DFT results

Y₂PbSnO₆ (R3̄, No. 148) | HSE | calculated band gap: 4.4 eV
MgZn5 (P-6m2) | PBEsol+D3 | calculated band gap: 0.0 eV; vs measured: MgZn5 (phase not stated): band gap 0 eV (metallic, no gap)
calcium wolframate (I4₁/a, No. 88) | HSE | calculated band gap: 5.7 eV
As4Se5 (P21/m), on the lattice of As4S5 | HISS+SOC | calculated band gap: 1.4 eV
GeSi₅ (Imm2, No. 44), ε_[010] = -0.75%, uniaxial | GGA-PBEsol | calculated band gap: 0.4 eV
LiRuCl6 (R-3) | M11 (remark: not the ground state) | calculated band gap: 6.3 eV
NaAgTe (P4/nmm, No. 129) | HSE | calculated band gap: 1.2 eV
CsTlSe (C2/m, No. 12) | TPSSh | calculated band gap: 1.9 eV
MoCu₃Al₂ (P4/mmm, No. 123) | HSE | calculated band gap: 0.0 eV
Zr2TiAg (P42/mmc) | HSE | calculated band gap: 0.0 eV
MgSbSe₂Br (C2/m, No. 12) | GGA-PBEsol | calculated band gap: 1.5 eV
AlBN₂ (Cm, No. 8), -0.75% biaxial strain parallel to (001) | DFT-LDA | calculated band gap: 2.8 eV
ZrTiIr (Imma) | r²SCAN | calculated band gap: 0.0 eV
Hf5ZrO6 (P-6), +3% shear strain between [1-100] and [0001] | r²SCAN | calculated band gap: 0.0 eV
PbCd₂Se₃ (Imm2, No. 44) | DD-RSH-CAM | calculated band gap: 2.5 eV
CuHg₂InTe₄ (I4̄2m, No. 121) | HSE | calculated band gap: 0.4 eV
burnt lime | HSE | calculated band gap: 5.3 eV; vs measured: band gap 6.9 eV (direct, optical)
YInSSe (R3m) | GGA-PBEsol | calculated band gap: 0.5 eV
Sn₄P₅N₃ (R3, No. 146) | LAK (remark: doubtful: so small a gap may close between the k-points) | calculated band gap: 0.1 eV
SbSeCl (P2₁/m, No. 11), in the unit cell of AsSeCl | HSE06+D3(BJ) | calculated band gap: 1.4 eV
Ti2V2Au (I4/mmm) | HSE | calculated band gap: 0.0 eV
Hf₃TiSe₅Te₃ (P3m1, No. 156), at 4 gigapascals | LAK | calculated band gap: 0.0 eV
Ti3Cu2 (I4/mmm), on the lattice of Zr3Cu2 | r2SCAN+SOC | calculated band gap: 0.0 eV
PbZnO₂ (Pnma, No. 62), at 8 gigapascals | HSE | calculated band gap: 2.6 eV
Bi₂SeO₆ (Ccce, No. 68) | evGW@r2SCAN | calculated band gap: 3.9 eV
MgK₂ZnF₆ (Fm3̄m, No. 225) | MS-PBEl | calculated band gap: 6.1 eV
InAl₂GaBAs₅ (Cm, No. 8), +2% biaxial strain parallel to (001) | TASK | calculated band gap: 1.2 eV
Ca₃ZnO₄ (Cmmm, No. 65), ε_[001] = -1.6%, uniaxial | HSE | calculated band gap: 4.6 eV
H₃OCl (R3m, No. 160) | DFT-LDA (remark: doubtful: it relaxed to a cell whose proportions differ from the given one's by over 8%) | calculated band gap: 9.0 eV
ordered Sn₀.₂₅Ge₀.₇₅O (P1, No. 1), (001)-plane biaxial strain: +2.25%, cell clamped out of plane | rVV10 | calculated band gap: 1.6 eV
Co₂NbSi₃ (P4̄m2, No. 115) | HSE | calculated band gap: 0.0 eV
Hf₂RhZn (Fm3̄m, No. 225) | optPBE-vdW | calculated band gap: 0.0 eV